First-principles data

We ran HSEsol on monoclinic Mg3Te2Se (space group Cc) and found that its ε(0) is 7.2.